At the r²SCAN level, a pair made of As substituting for Si and O substituting for C in 4H-SiC (4H polytype, charge +1, Cs symmetry, atom: the defect's O, with 3 Si as neighbours) shows a maximum eigenvalue of the atom's 3×3 on-site Hessian block (all other atoms frozen) of 17.4 eV/Å², an on-site force constant along the intermediate principal axis (all other atoms fixed) of 16.1 eV/Å² and a lowest eigenvalue of the single-atom Hessian (all other atoms frozen) of 11.9 eV/Å².

According to r²SCAN, a pair made of Mg substituting for Ga and the H interstitial in GaP (charge 0, Cs symmetry, atom: the defect's H, with 1 P and 1 Mg as neighbours) (remark: the cell may be too small) has a maximum eigenvalue of the atom's 3×3 on-site Hessian block (all other atoms frozen) of 23.1 eV/Å², an on-site force constant along the intermediate principal axis (all other atoms fixed) of 1.15 eV/Å², a lowest eigenvalue of the single-atom Hessian (all other atoms frozen) of 0.52 eV/Å² and a ΔZPE (H − D, harmonic approximation) of 61 meV.